Calculated properties

SiO₂(101) (α-cristobalite, OSiMe3: 2.4 nm⁻², OH: 2.4 nm⁻²), C atom (in a molecule with no bond to the surface; bonded to H and 2 C; one of 5 alike) of intact adsorbed aniline, θ = 0.61 nm⁻² by r²SCAN+rVV10 (remark: one of several forms of this termination) → C–H bond length 1.08 Å, shortest C-C bond distance 1.39 Å, longest C–C bond 1.40 Å, z − z(top heavy atom of the adsorbate-free surface) 0.6 Å
hydroxylated (0001) surface of α-Al₂O₃ with a bridging OH density of 15.3 nm⁻², C atom (bonded to 3 H and Al; one of 2 alike) of intact adsorbed AlHMe2, θ = 0.73 nm⁻² by r²SCAN+rVV10 → C–H bond length 1.10 Å, C–Al bond length 1.98 Å, z − z(top heavy atom of the adsorbate-free surface) 2.8 Å
(2×2)-O/Ru(0001) (0.25 ML, hcp hollow), C atom (bonded to 3 H and O) of intact adsorbed MeOH, θ = 0.99 nm⁻² by r²SCAN+rVV10 → C–H bond length 1.09 Å, C–O bond length 1.44 Å, z − z(top heavy atom of the adsorbate-free surface) 2.0 Å
amorphous Si₃N₄ with areal densities of 4.3 × 10¹⁴ NH₂/cm² and 4.3 × 10¹⁴ NH/cm², C atom (bonded to H, O and 2 C) of intact adsorbed AlMe2(OiPr), θ = 0.86 nm⁻² by r²SCAN+rVV10 (remark: one small patch, and a learned potential made the glass; the surface is metastable, as it has a lower form) → C–H bond length 1.10 Å, C–O bond length 1.42 Å, C–C bond length 1.52 Å, z − z(top heavy atom of the adsorbate-free surface) 1.8 Å
bare (110)-oriented molybdenum surface, C atom (bonded to 2 H and 2 C; 4.2 Å above the adsorbate-free surface's top heavy atom) of intact adsorbed HexSH, θ = 0.89 nm⁻² by r²SCAN+rVV10 (remark: at best metastable, as a reacted form is lower) → C–H bond length 1.10 Å, C–C bond length 1.52 Å
bare (111)-oriented iridium surface, C atom (in C2H6In; bonded to 3 H and In; one of 2 alike) of the adsorbed product of the step InMe3 → InMe2* + Me*, θ = 0.98 nm⁻² by r²SCAN+rVV10 (remark: the product may have lower forms) → C–H bond length 1.09 Å, C–In bond length 2.18 Å, z − z(top heavy atom of the adsorbate-free surface) 3.5 Å
gaseous tris(acetylacetonato)gallium (Ga(acac)3), C atom (bonded to 3 H and C; one of 6 alike), molecule in vacuo by r²SCAN+rVV10 → C–H bond length 1.09 Å, C–C bond length 1.50 Å
Si(100)-(2×1), with one H on each dimer atom, C atom (in C3H9Si; bonded to 3 H and Si; one of 3 alike) of the adsorbed product of the step Si-H* + SiMe3(NMe2) → Si-SiMe3* + HNMe2, coverage 0.85 per nm² by r²SCAN+rVV10 (remark: the product may have lower forms) → C–H bond length 1.09 Å, C–Si bond length 1.87 Å, z − z(top heavy atom of the adsorbate-free surface) 2.6 Å
monoclinic hafnium dioxide (P2₁/c), carbon–hydrogen defect pair (C_O–Hᵢ), defect charge -1, O site with CN = 4, C1 point symmetry by PBEsol at r²SCAN's lattice → carbon–hydrogen bond distance in the defect center 1.124 Å
clean C54-TiSi₂(001), C atom (bonded to H, 2 C and Pt, and to Ti of the surface) of intact adsorbed Pt(MeCp)Me3, θ = 0.64 nm⁻² by r²SCAN+rVV10 (remark: the thin slab distorts; the surface is metastable, as it has a lower form; partly dissociated, with a bond stretched by over 18%; at best metastable, as a reacted form is lower) → C–H bond length 1.09 Å, shortest C-C bond distance 1.46 Å, longest C–C bond 1.47 Å, C–Pt bond length 2.28 Å, adsorbate–substrate bond distance d(C–Ti) 2.52 Å, z − z(top heavy atom of the adsorbate-free surface) 2.8 Å
pristine MgO (100) facet, C atom (in CHO2; bonded to H and 2 O) of reacted HCOOH (split into CHO2 (on Mg) and H (on O)), θ = 0.71 nm⁻² by r²SCAN+rVV10 (remark: other products may be lower) → C–H bond length 1.10 Å, smallest bonded C–O distance 1.25 Å, maximum bond distance r_max(C–O) 1.27 Å, z − z(top heavy atom of the adsorbate-free surface) 2.7 Å